Calculated properties

compound & space group & case & functional & remark & defect formation enthalpy ΔH$_{f}$ [eV] \\
\hline
TaW3S8 & Pmm2 & neutral S vacancy (site 4 of 4), 24-atom cell, from the pure elements & PBE+D3(BJ) & - & 3.18 \\
C6 Nb1 Ta2 Ti2 V1 & Amm2 & neutral missing carbon atom (site 5 of 6), 24-atom cell, from the pure elements & MS2 & doubtful: it includes the strain energy of another functional's geometry & 0.57 \\
Si5 Sn1 & P$\bar{3}$m1 & neutral missing silicon atom (site 2 of 5), 36-atom cell, Si-rich & vdW-DF-C09 & doubtful: it includes the strain energy of another functional's geometry & 0.71 \\
Be12 Ta1 & C2/m & neutral antisite tantalum on the beryllium sublattice (14-fold site), 26-atom cell, Be-rich & revPBE & doubtful: it includes the strain energy of another functional's geometry & 3.62 \\
Nb1 S2 Se2 W1 & P3m1 & neutral missing tungsten atom, 24-atom cell, from the pure elements & PET-OMat-S (machine-learned potential) & doubtful: it includes the strain energy of another functional's geometry & 4.83 \\
K3 Nb2 O9 Ta1 & P4mm & neutral missing oxygen atom (site 3 of 6), 30-atom cell, from the pure elements & SevenNet-l3i5 (machine-learned potential) & - & 5.70 \\
Cd2 Hg1 Te4 Zn1 & P3m1 & neutral antisite mercury on the cadmium sublattice (site 2 of 2), 32-atom cell, from the pure elements & DFT (PBEsol) & - & 0.50 \\
Hf4Zr2C3N3 & Cm & neutral N vacancy (site 3 of 3), 24-atom cell, from the pure elements & PET-OMAD-S (machine-learned potential) & - & 3.78 \\
Hf3CN2 & P-3m1 & neutral Hf vacancy (next to 6 N), 24-atom cell, from the pure elements & PET-OMAD-S (machine-learned potential) & - & 3.43 \\
Ge1 Si7 Ti8 & P2/m & neutral missing silicon atom (site 2 of 5), 32-atom cell, from the pure elements & DFT (r2SCAN) & - & 1.79 \\
β-Si3N4 & P63/m & neutral N vacancy (site 1 of 2), 28-atom cell, N-rich & PET-OMat-S (machine-learned potential) & - & 4.72 \\
GaBP2 & R3m & neutral Cu interstitial, under +1.6% of biaxial strain in the (0001) plane ({111} on the underlying cubic axes), 28-atom cell, from the pure elements & DFT (PBE) & - & 1.89 \\
Ca2 O1 Sb2 Sr2 & Imm2 & neutral missing strontium atom (10-fold site), 35-atom cell, from the pure elements & DFT (r2SCAN) & doubtful: it includes the strain energy of another functional's geometry & 4.38 \\
cubic tantalum monocarbide & - & neutral missing tantalum atom, 32-atom cell, Ta-rich & DFT (r2SCAN) & - & 3.89 \\
N2 S1 Zr2 & P6$_{3}$/mmc & neutral interstitial zirconium, 40-atom cell, from the pure elements & DFT (r2SCAN) & doubtful: it includes the strain energy of another functional's geometry & 5.03 \\
Cd2 S1 Se1 & R3m & neutral missing cadmium atom (next to 3 S and 1 Se), 28-atom cell, from the pure elements & DFT (PBEsol) & - & 3.68 \\
ilmenite zinc tin trioxide & - & neutral interstitial oxygen, 40-atom cell, from the pure elements & SevenNet-l3i5 (machine-learned potential) & - & 2.15 \\
W2 Zr1 & I4$_{1}$/amd & neutral missing tungsten atom, under -2.4% of biaxial strain in the (001) plane, 24-atom cell, W-rich & PET-OMat-S (machine-learned potential) & - & 3.29 \\
tantalum(IV) sulfide & - & neutral missing tantalum atom in a sheet, 36-atom cell, S-rich & DFT (PBEsol) & - & 2.94 \\
Mo5 N8 Nb3 & Pmm2 & neutral missing molybdenum atom (site 4 of 4), 32-atom cell, from the pure elements & DFT (PBE) & - & 1.96 \\
Y2ScInN4 & I4/mmm & neutral Y vacancy, 32-atom cell, from the pure elements & DFT-LDA & doubtful: it includes the strain energy of another functional's geometry & 9.75 \\
Al1 Cu2 Ga1 Se4 & I$\bar{4}$ & neutral missing copper atom (site 2 of 2), 40-atom cell, from the pure elements & r²SCAN+D3(BJ)-ATM & doubtful: it includes the strain energy of another functional's geometry & 0.42 \\
S1 Se1 Zn2 & P$\bar{4}$m2 & neutral missing selenium atom, under +2% of biaxial strain in the (001) plane, 32-atom cell, from the pure elements & DFT (PBE) & doubtful: it includes the strain energy of another functional's geometry & 3.17 \\
BiSbSeTe2 & - & neutral Bi-on-Sb antisite in a sheet, 20-atom cell, from the pure elements & DFT (PBE) & - & -0.28 \\
NaLaNi4Si2 & P-6m2 & neutral Ni vacancy (site 2 of 2), 32-atom cell, from the pure elements & DFT (PBEsol) & - & 0.72 \\
Be2 Ca1 Ge2 & P4/nmm & neutral missing germanium atom (4-fold site), 30-atom cell, from the pure elements & PET-OMat-S (machine-learned potential) & - & 0.61 \\
Hf2Sn2S7Se & Cm & neutral S vacancy (site 4 of 5), 24-atom cell, from the pure elements & DFT (PBEsol) & - & 1.47 \\
Ba1 O9 Sr2 Ti3 & P$\bar{3}$m1 & neutral missing oxygen atom (site 1 of 2), 30-atom cell, from the pure elements & DFT (PBEsol) & - & 5.27 \\
In2Al2P3As & P1 & neutral As vacancy, under +0.5% of biaxial strain in the (001) plane (on the ordered crystal's own axes), 32-atom cell, from the pure elements & DFT (r2SCAN) & doubtful: it includes the strain energy of another functional's geometry & 3.73 \\
As5 Ga1 In4 & R3m & neutral missing arsenic atom (site 1 of 5), 30-atom cell, from the pure elements & WC & doubtful: it includes the strain energy of another functional's geometry & 2.18 \\
niobium mononitride & Amm2 & neutral missing nitrogen atom, under -0.75% of biaxial strain in the (11-20) plane, 32-atom cell, Nb-rich & SevenNet-l3i5 (machine-learned potential) & - & 1.27 \\
zirconium oxide & Pbcn & neutral interstitial zirconium, 24-atom cell, Zr-rich & DFT-LDA & doubtful: it includes the strain energy of another functional's geometry & 1.90 \\